Simulation summary

GGA-PBEsol run on orthorhombic PtReS₂Te₂ (Imm2), ε_biax = -1% in the (100) plane finished: volume per atom = 23 Å^3/atom
GGA-PBEsol run on tetragonal ordered Zr₀.₅Ti₀.₅Cu (P4mm), ε_biax = +1% in the (001) plane finished: spin polarisation near the Fermi level = -0.26 %, mean biaxial stress (tension positive) = 0.646 GPa
GGA-PBEsol run on Bi2FeGaO6 (R3) (remark: doubtful) finished: m_h* (harmonic average over directions) = 2.118 m_0
GGA-PBE run on hexagonal AsW (P6₃mc) (remark: doubtful) finished: average Fermi velocity = 3.367 10⁵ m/s
PET-MAD-S 1.6+D3(BJ) (machine-learned potential) run on TiO2-II (Pbcn), -0.5% biaxial strain in the (010) plane finished: ΔE vs. the undeformed cell = 0.536 meV atom⁻¹, mean biaxial stress (tension positive) = -1.721 GPa
PET-OMat-S (machine-learned potential) run on YInAlGaO6 (R3), +0.5% biaxial strain in the (0001) plane finished: ΔE vs. the undeformed cell = 0.682 meV atom⁻¹, mean biaxial stress (tension positive) = 1.987 GPa
r²SCAN run on Ge3Si (P-4m2) finished: frequency of the lowest Γ-point optical mode (negative values denote imaginary frequencies) = 95.30 cm⁻¹
PET-MAD-S 1.6 (machine-learned potential) run on WTiGe2 (Pmm2) finished: volume per atom = 16 Å^3/atom
GGA-PBEsol run on orthorhombic ordered AlAs₀.₇₅Sb₀.₂₅ (Pmm2), cell parameters taken from Ga₄As₃Sb finished: G_VRH = 36.31 GPa, E_VRH = 93.00 GPa, VRH Poisson's ratio = 0.281, polycrystalline P-wave velocity = 5.512 km s⁻¹, polycrystalline transverse sound velocity = 3.044 km s⁻¹
GGA-PBE run on rhombohedral ordered ScIn₀.₅Ga₀.₅O₃ (R3) (remark: doubtful) finished: m_h* (harmonic average over directions) = 1.536 m_0
HSE run on corundum-type titanium(III) oxide (R3̄c) finished: calculated VBM–CBM gap = 0.0 eV; vs measured: band gap 0.1 eV (corundum, approximate, low-temperature insulating phase)
GGA-PBE run on trigonal ordered Sc₀.₅In₀.₅N (P3m1), ε_biax = -0.75% in the (0001) plane finished: calculated VBM–CBM gap = 1.4 eV